Computed values

compound  system  theory  remark  classical capture barrier from the configuration-coordinate curves (electron capture at charge -1) [eV]  Marcus capture barrier (electron capture at charge -1) [eV]  Marcus capture barrier (hole capture at charge -2) [eV]
diamond cubic Si  pair made of a carbon interstitial and zinc at a substitutional site, net spin 1 μB at charge -1 and 0 μB at charge -2, in a metastable form at charge -1  DD-r2SCAN  the same atoms are lower as another defect; such barriers missed their lab check, and real ones can be far lower  0.01  0.01  2.12